Simulation summary

When Ti4As3 in I-43d is calculated with DFT (r2SCAN), the D<sub>calc</sub> is 6.15 g/cc, the energy relative to competing phases is 38 meV/atom, the E<sub>coh</sub> is 4.90 eV atom⁻¹ and the electronic DOS g(E<sub>F</sub>) is 0.84 per eV per atom.